Li_Ga–Sc_Ga in wurtzite GaN (P6₃mc, No. 186) (charge 0, spin 1, about Cs symmetry, nucleus: Ga with 4 N at 1.93 to 1.96 Å, 1.96 Å from the atom with the most spin, mean of 2 alike) was studied in HSE06, where its CQ(⁶⁹Ga) equals 15.0 MHz, its electric field gradient asymmetry parameter equals 0.16, its atomic spin population (Voronoi partitioning) equals -0.003 electrons, its integrated s spin density inside the atomic PAW sphere equals -0.005 electrons, its p-orbital spin population in the atom's PAW sphere equals -0.009 electrons and its integrated d spin density inside the atomic PAW sphere equals 0.010 electrons.